Formula  Symmetry  System  Method  Remark  Surface energy σ [J/m²]
InGa2Al2Sb5  R3m  (11-20) surface, 6.6 Å film  GGA-PBE  doubtful: it includes the strain energy of another functional's geometry  0.46
rutile VO₂(100) slab  -  slab thickness = 9.1 Å  r²SCAN  doubtful: it includes the strain energy of another functional's geometry  0.76